{"compound": "ordered Mg0.5Zn0.5O", "space_group": "P3m1, No. 156", "method": "SevenNet-l3i5 (machine-learned potential)", "energy per atom referenced to the Pmn21 structure [meV per atom]": -1.94}
{"compound": "TiNbO4", "space_group": "I-4m2", "method": "MACE-MPA-0 (machine-learned potential)", "energy per atom referenced to the Pmn21 structure [meV per atom]": -17.16}
{"compound": "ordered Cd0.5Hg0.5Se", "space_group": "R3m, No. 160", "method": "GGA-PBE", "remark": "doubtful: it includes the strain energy of another functional's geometry", "energy per atom referenced to the Pmn21 structure [meV per atom]": -1.04}
{"compound": "GaAlN2", "space_group": "P3m1", "method": "GGA-PBE", "remark": "doubtful: it includes the strain energy of another functional's geometry", "energy per atom referenced to the Pmn21 structure [meV per atom]": 3.52}
{"compound": "Ga2NAs", "space_group": "P-4m2", "method": "MACE-MPA-0 (machine-learned potential)", "remark": "doubtful: it relaxed to a cell whose proportions differ from the given one's by over 8%", "energy per atom referenced to the Pmn21 structure [meV per atom]": 53.97}
{"compound": "TiVO4", "space_group": "I-4m2, No. 119", "system": "Imm2 starting structure", "method": "LDA", "remark": "doubtful: it includes the strain energy of another functional's geometry", "energy per atom referenced to the Pmn21 structure [meV per atom]": -89.91}